{"formula": "SSe3Zr2", "sg": "Cm", "xc": "revTPSS", "calculated smallest direct gap [eV]": 0.242}